Calculated properties

Within r²SCAN+SOC, LaInSi2 (space group P-3m1) (-4.5% biaxial strain in the (11-20) plane, other dimensions held) is found to have a DOS within ~0.2 eV of E_F of 0.271 states/eV per atom, a ΔE vs. the undeformed cell of 53.84 meV per atom and an average in-plane normal stress (+ tensile, − compressive) of -8.960 GPa. TiMo2Si2C5 (space group R3m) was studied in LDA, where its DOS within ~0.2 eV of E_F equals 0.419 states/eV per atom. zirconium monosulfide (space group P4/nmm) was studied in HSE03, where its DOS within ~0.2 eV of E_F equals 0.576 states/eV per atom. Hf2TiInC (space group P4/mmm) was studied in SCAN, where its DOS within ~0.2 eV of E_F equals 0.658 states/eV per atom.